r2SCAN meta-GGA gives CuEuOSe [P4/nmm] a mean atomic volume of 17.6 Å3/atom. r2SCAN+U gives NiCs4OF4 [P4/nmm] a mean atomic volume of 22.7 Å3/atom. r2SCAN+U+rVV10 gives FeF2 [C2/m] a mass density of 4.34 g/cc. Experimentally, FeF2 (rutile, P42/mnm) has a density of 4.28 g/cm³. diffusion Monte Carlo on cohesion (with LDA's fixed nodes) predicts that bromargyrite (AgBr) has a DMC cohesive energy of 2.52 eV/atom. As measured, it has a cohesive energy of 477 kJ/mol (heats of formation). r2SCAN meta-GGA predicts that VNbMnMgO6 [R3] has a mass density of 4.88 g/cc and a cohesive energy (E_coh) of 5.99 eV/atom. r2SCAN meta-GGA predicts that PdPb2 [I4/mcm] has a B_0 of 74 GPa. r2SCAN meta-GGA gives Ta4As3Te [P-6m2] an elastic shear modulus of 100 GPa and a modulus of elasticity in tension of 250 GPa. HSE06 hybrid DFT predicts that LiAlC [F-43m] has a calculated min. direct gap of 4.40 eV.